- Zr substituting for Al at the Σ5 (210)[001] symmetric tilt grain boundary in CsCl-type NiAl, one zirconium atom for every 0.37 nm² of grain boundary, elongated normal to it at 0 K with transverse dimensions constrained, 88-site bicrystal of least width 5.7 Å, boundaries separated by 14 Å, strain based on the clean bicrystal's length, positive values tensile: RPBE axial stress at an applied strain of 0% -1.4 GPa, axial stress at an applied strain of 3% 4.5 GPa, axial stress at an applied strain of 6% 8.9 GPa, axial stress at an applied strain of 9% 12.5 GPa, axial stress at an applied strain of 12% 15.3 GPa, axial stress at an applied strain of 13.5% 16.3 GPa
- substitutionally Mg-doped Σ5 (210)[001] symmetric tilt GB in fcc Cu, one magnesium atom for every 0.14 nm² of grain boundary, elongated normal to it at 0 K with transverse dimensions constrained, 30-site bicrystal of least width 3.6 Å, boundaries separated by 12 Å, strain based on the clean bicrystal's length, positive values tensile: PBEsol axial stress at an applied strain of 0% -6.6 GPa, axial stress at an applied strain of 3% -0.8 GPa, axial stress at an applied strain of 6% 4.1 GPa, axial stress at an applied strain of 9% 8.3 GPa, axial stress at an applied strain of 12% 11.4 GPa, axial stress at an applied strain of 15% 12.9 GPa
- ideal, defect-free fcc Ag, (111) planes pulled apart along their normal at 0 K, in-plane lattice constrained, no shear, smallest repeat cell with slip ruled out, positive for tension: RPBE axial stress at an applied strain of 18% 9.3 GPa, axial stress at an applied strain of 19.5% 9.3 GPa, axial stress at an applied strain of 20.25% 9.2 GPa, axial stress at an applied strain of 21% 9.2 GPa, axial stress at an applied strain of 24% 8.8 GPa, axial stress at an applied strain of 27% 8.0 GPa
- Ru (11-22)[1-100] STGB (hcp), tension along z (GB normal) at 0 K, εxx = εyy = 0, 44-site bicrystal, min. width 4.7 Å, inter-GB distance 13 Å, ENCUT = 450 eV, εzz referred to the pure bicrystal length, σzz > 0 for tension: PBEsol axial stress at an applied strain of 0% 0.0 GPa, axial stress at an applied strain of 3% 16.2 GPa, axial stress at an applied strain of 6% 28.4 GPa, axial stress at an applied strain of 9% 37.2 GPa, axial stress at an applied strain of 12% 40.4 GPa, axial stress at an applied strain of 12.75% 40.5 GPa